Simulation summary

crystal, space group, case, method, average DOS within approximately ±0.2 eV of the Fermi level [states/eV per atom]
Pd2GeBi, #8, under an applied pressure of 7.5 GPa, DFT (PBE), 0.325